- SiO₂ (amorphous, surface OH: 4.1 nm⁻²), band of the symmetric C-H stretch of CH2 bonded to C and N (2 modes per cell) at the reacting site before the step O-H* + (O)2Hf(NEtMe)2* → (O)3Hf(NEtMe)* + HNEtMe (earlier: Hf(NEtMe)4 binds at O-H and loses NEtMe as HNEtMe, then the grafted group loses NEtMe as HNEtMe to another O-H), cell area 1.5 nm²: rev-vdW-DF2 (remark: one small patch, and a learned potential made the glass) mean length of the stretching bonds 1.110 Å
- clean Si(001)-2×1, band of the Si-Ge stretch of GeH3 bonded to Si (mixed with the motion of the slab's own bonds; one mode per cell) at the reacting site after the step GeH4(g) → GeH3* + H* (at the two atoms of one dimer (bare Si and bare Si)), 2.4 nm² cell: r2SCAN+rVV10 (remark: the product may have lower forms) mean length of the stretching bonds 2.385 Å, Cartesian force constant between the bond's two atoms (along the bond) 8.3 eV/Å², share of the named motion in the band 50 %
- β-Si3N4(0001) with 6.0 NH2 and 6.0 NH per nm², band of the Si-N stretch of NH2 bonded to Hf and Si (the lower in wavenumber of 2 such; one mode per cell) at the reacting site after the step N-H* + N-Hf(NH2)3* → (N)2Hf(NH2)2* + NH3 (earlier: HfCl4 binds at N-H and loses Cl as HCl, then NH3 replaces the grafted group's Cl with NH2, releasing HCl (three times)), 1.5 nm² cell: r2SCAN+rVV10 (remark: the product may have lower forms) mean length of the stretching bonds 1.781 Å, Cartesian force constant between the bond's two atoms (along the bond) 14.6 eV/Å², share of the named motion in the band 67 %
- Ru(0001) with hcp-site O at one-quarter-monolayer coverage in a (2×2) arrangement, band of the antisymmetric Ti-N stretch of N bonded to two C and Ti (mixed with the rock of CH3 bonded to N; one mode per cell) at the reacting site after the step Ti(NMe2)4 → Ti(NMe2)3* + NMe2*, cell area 1.0 nm²: rev-vdW-DF2 (remark: the product may have lower forms) mean length of the stretching bonds 1.944 Å
- fluorinated MgO(111), with 13.1 bridging F per nm², band of the antisymmetric Mg-F stretch of F bonded to three Mg (mixed with the Mg-F stretch of F bonded to three Mg; motion of the slab's own bonds; 15 modes per cell), 0.9 nm² cell: r2SCAN+rVV10 mean length of the stretching bonds 1.962 Å, Cartesian force constant between the bond's two atoms (along the bond) 4.8 eV/Å²
- hydroxyl-covered monoclinic HfO₂(001) with 7.6 bridged OH groups per nm², band of the Mo-O stretch of O bonded to Hf and Mo (one mode per cell) at the reacting site after the step O-H* + O-MoO2Cl* → (O)2MoO2* + HCl (earlier: MoO2Cl2 binds at O-H and loses Cl as HCl), cell area 1.1 nm²: rev-vdW-DF2 (remark: the product may have lower forms) mean length of the stretching bonds 1.799 Å
- InGaZnO₄ (amorphous, surface OH: 6.9 nm⁻²), band of the O-H stretch of weakly hydrogen-bonded OH bonded to Ga and In (one mode per cell) at the reacting site after the step O-Si(SiCl3)Cl2* + H2O → O-Si(SiCl3)Cl(OH)* + HCl (earlier: Si2Cl6 binds at O-H and loses Cl as HCl; SiCl3 = trichlorosilyl), cell area 1.2 nm²: rev-vdW-DF2 (remark: one small patch, and a learned potential made the glass; the product may have lower forms) mean length of the stretching bonds 0.979 Å
- bare aluminum (111) substrate, band of the Al-N stretch of N bonded to Al and two C (mixed with the symmetric N-C stretch of CH3 bonded to N; one mode per cell) at the reacting site after the step SiMe3(NMe2) → SiMe3* + NMe2*, cell area 1.1 nm²: rev-vdW-DF2 (remark: the product may have lower forms) mean length of the stretching bonds 1.849 Å